Within rev-vdW-DF2//r2SCAN+rVV10, the reaction O-H* + O-Ti(C5H5)(NMe2)2* → (O)2Ti(C5H5)(NMe2)* + HNMe2 (later ligand exchange; following O-H* + TiCp(NMe2)3 → O-Ti(C5H5)(NMe2)2* + HNMe2; the grafted Ti is bonded to one O of the surface) on SiO2 (amorphous, OH coverage 4.1 nm⁻²) (1.45 nm² supercell) (remark: r2SCAN+rVV10 missed its lab check on barriers; one patch of a glass that a learned potential made) is found to have a barrier height ΔE‡ of 0.31 eV, a reverse barrier from the adsorbed products of 0.64 eV and an overall ΔE‡ including the desorption step (greatest rise from any state to any that follows it) of 0.45 eV. The etch step (*Si)2(*SiH)Si• + PF5(g) → (*Si)2(*SiH)SiF + PF4(g) (the dangling bond taking F from PF5) on Si(100)-(2×1):H with one H per dimer atom (1.18 nm² surface cell) was studied in HSE06-D3(BJ)//r2SCAN+rVV10 (remark: this method missed its lab check on barriers; other bonds change too; semilocal DFT tends to lower or remove radicals' barriers), where its energy barrier from the adsorbed reactants to the transition state equals 0.51 eV, its transition-state energy relative to the separated reactants equals 0.26 eV, its reverse barrier from the adsorbed products equals 0.78 eV and its effective activation energy E_a,eff (largest rise from any state to any subsequent state, desorption included) equals 0.51 eV. The etch step (*N)3Si(OH) + H2O(g) + H2O(g) → (*N)2Si(OH)2 + *NH + H2O(g) (H2O breaking the Si-N back bond, with a second H2O as the proton's relay) on NH2/NH-terminated β-Si3N4(10-10) (4.5 NH2/nm², 4.5 NH/nm²) (1.32 nm² surface cell) was studied in rev-vdW-DF2//r2SCAN+rVV10 (remark: r2SCAN+rVV10 missed its lab check on barriers), where its energy barrier from the adsorbed reactants to the transition state equals 2.59 eV, its transition-state energy relative to the separated reactants equals 1.36 eV and its reverse barrier from the adsorbed products equals 1.35 eV. The reaction PH2C(CH3)3(g) → PH2* + C(CH3)3* (dissociative adsorption; PH2 goes to the Ge rest atom and C(CH3)3 to the Ge adatom) at an adatom and the nearest rest atom (bare Ge and bare Ge) on clean Ge(111)-2x2, adatom model (1.66 nm² surface cell) was studied in RPBE//r2SCAN+rVV10 (remark: r2SCAN+rVV10 missed its lab check on barriers), where its activation barrier from the adsorbed state equals 1.27 eV, its transition-state energy relative to the separated reactants equals 1.46 eV and its effective energy barrier (largest climb from any state to any later state on the path) equals 1.46 eV. Within r2SCAN+rVV10, the etch step *YF + *O + HF(g) + HF(g) → *YF-F + *O-H + HF(g) (HF splitting its H-F bond over YF and O, with a second HF as the proton's relay) on fluorinated bixbyite Y2O3(111), with 3.1 bridging F per nm² (at a site with one Y that starts bonded to O at 2.21, O at 2.27, O at 2.30, O at 2.32, O at 2.34 and F at 2.40 Å, 1.94 nm² cell) (remark: not checked against measurements; no saddle was found) is found to have an energy barrier measured from the path's initial state of 0.00 eV and an effective activation energy E_a,eff (largest rise from any state to any subsequent state, desorption included) of 0.77 eV. Within RPBE//r2SCAN+rVV10, the reaction SiH2Cl2(g) → SiH2Cl* + Cl* (dissociative adsorption; SiH2Cl goes to the Ge atom and Cl to the Sn atom) at neighbouring atoms of two dimers in one row (bare Ge and bare Sn) on hydrogen-passivated (2×1) reconstruction of the germanium (001) surface, outside the reaction site (2.56 nm² surface cell) (remark: r2SCAN+rVV10 missed its lab check on barriers) is found to have an activation barrier from the adsorbed state of 0.41 eV, a transition-state energy relative to the separated reactants of 0.79 eV, a reverse barrier of 1.45 eV and an effective energy barrier (largest climb from any state to any later state on the path) of 0.79 eV. The ligand transfer F* + HCOOH → HCOO* + HF, which hands HCOO to a top Al atom (originally bonded to 2 O and 2 F) on fluorinated α-Al2O3(0001) with 10.2 F/nm² (1.37 nm² surface cell) was studied in r2SCAN+rVV10 (remark: this method missed its lab check on barriers; a lower path may exist; the starting site has a lower form), where its intrinsic activation energy (relative to the adsorbed reactant) equals 1.23 eV, its transition-state energy relative to the separated reactants equals -0.50 eV, its reverse barrier from the adsorbed products equals 0.89 eV and its E_a,overall (largest rise from any state to a later one, incl. desorption) equals 1.36 eV. The reaction Si-O + CH3OH → Si-OCH3 + H-O of one molecule with one Si-O bond in H-free amorphous silicon oxycarbide with 9 at.% C (Si42C10O64 model) (typical-bond average, N = 3) was studied in rev-vdW-DF2 on r2SCAN+rVV10 geometries (remark: barely checked against measurements; the glass is a bond-switching model; probably about 0.2 eV too low, to judge by coupled cluster on molecules; at some sites it includes the molecule's move from another atom, where it may react more easily), where its reaction barrier measured from the molecule's most stable state beside the bond equals 2.28 eV. Within HSE06-D3(BJ)//r2SCAN+rVV10, the reaction C2H5* + H* → C2H6(g) (recombinative desorption) at two bonded surface atoms (In-C2H5 and N-H) on otherwise adsorbate-free InN(11-20) surface (1.40 nm² surface cell) (remark: r2SCAN+rVV10 missed its lab check on barriers) is found to have an E_act of 1.89 eV and an E_a,rev (from an intermediate) of 1.65 eV. The reaction O-ZrCl3* + H2O → O-ZrCl2(OH)* + HCl (co-reactant's ligand exchange; following O-H* + ZrCl4 → O-ZrCl3* + HCl; the grafted Zr is bonded to one O and two OH of the surface) on hydroxylated hexagonal La2O3(0001), with 10.0 OH per nm² (1.20 nm² cell) was studied in RPBE//r2SCAN+rVV10 (remark: r2SCAN+rVV10 missed its lab check on barriers; the barrier may be largely the molecule's release from another site), where its activation barrier from the adsorbed state equals 0.98 eV, its transition-state energy relative to the separated reactants equals 0.58 eV, its E_a,rev (from an intermediate) equals 0.21 eV and its E_a,overall incl. desorption (largest energy increase from any state to a later one) equals 0.98 eV. The reaction O-Co(C5H5)* + H2O → O-Co(OH)* + CpH (co-reactant's ligand exchange; following O-H* + CoCp2 → O-Co(C5H5)* + CpH; the grafted Co is bonded to two O of the surface) on hydroxylated monoclinic HfO2(-111) surface with terminal and bridging OH densities of 2.3 and 2.3 nm⁻², respectively (1.31 nm² surface cell) was studied in HSE06-D3(BJ)//r2SCAN+rVV10 (remark: r2SCAN+rVV10 missed its lab check on barriers; a spin crossing wasn't calculated; the barrier may be largely the molecule's release from another site), where its activation barrier from the adsorbed state equals 1.34 eV, its transition-state energy relative to the separated reactants equals 0.05 eV, its reverse barrier from the adsorbed products equals 0.56 eV and its E_a,overall incl. desorption (largest energy increase from any state to a later one) equals 1.52 eV. The reaction OH* + tBuOH → OtBu* + H2O (surface group's replacement) on hydroxylated anatase TiO2(001) with 4.7×10¹⁴ cm⁻² terminal OH groups (1.28 nm² surface cell) was studied in rev-vdW-DF2//r2SCAN+rVV10 (remark: not checked against measurements), where its activation barrier from the adsorbed state equals 0.46 eV, its transition-state energy relative to the separated reactants equals -0.42 eV, its reverse barrier from the adsorbed products equals 0.15 eV and its E_a,overall incl. desorption (largest energy increase from any state to a later one) equals 0.52 eV. The reaction Zn(CH3)2(g) → ZnCH3* + CH3* (dissociative adsorption; ZnCH3 goes to the Sb atom and CH3 to the Ga atom) at two bonded surface atoms (bare Ga and bare Sb) on clean (110) face of GaSb (1.58 nm² surface cell) was studied in HSE06-D3(BJ)//r2SCAN+rVV10 (remark: r2SCAN+rVV10 missed its lab check on barriers), where its activation barrier from the adsorbed state equals 0.26 eV, its transition-state energy relative to the separated reactants equals -0.58 eV, its reverse barrier equals 0.84 eV and its effective energy barrier (largest climb from any state to any later state on the path) equals 0.26 eV. Within r2SCAN+rVV10, the etch step (*Ge)(*Si)GeH2 → the surface without it + GeH2(g) (GeH2 leaving; once the site has reacted with 1 H2) on Si0.5Ge0.5(100)(2×1) with two H per dimer (one on each atom) (at the Ge that starts bonded to H at 1.53, H at 1.54, Si at 2.39 and Ge at 2.43 Å, whose 2.39 Å bond breaks, whose 2.43 Å bond breaks, 1.22 nm² cell) (remark: this method missed its lab check on barriers; no saddle was found; one random arrangement of the alloy) is found to have a forward barrier height ΔE‡ of 4.16 eV. Within ωB97M-V//r2SCAN+rVV10 with a CCSD(T) cluster correction, the reaction PH2* → PH* + H* (decomposition of an adsorbed fragment; the group's H moves to a surface C atom that is bonded to its site) at the two atoms of one dimer (C-PH2 and bare C) on 2×1-reconstructed diamond(001) surface, otherwise fully H-terminated (1.01 nm² surface cell) (remark: r2SCAN+rVV10 missed its lab check on barriers) is found to have an E_act of 0.78 eV and a reverse barrier of 1.92 eV. The reaction O-SnMe3* + H2O → O-SnMe2(OH)* + CH4 (co-reactant's ligand exchange; following O-H* + SnMe4 → O-SnMe3* + CH4; the grafted Sn is bonded to one O of the surface) on hexagonal wurtzite ZnO(0001) surface hydroxylated with 5.6 bridge-bonded OH per nm² (1.08 nm² surface cell) was studied in HSE06-D3(BJ)//r2SCAN+rVV10 (remark: r2SCAN+rVV10 missed its lab check on barriers; a higher saddle may lie on the way; the barrier may be largely the molecule's release from another site; the polar slab has an unscreened field; the saddle covers only a later part of the step), where its activation barrier from the adsorbed state equals 1.34 eV and its transition-state energy relative to the separated reactants equals 0.10 eV.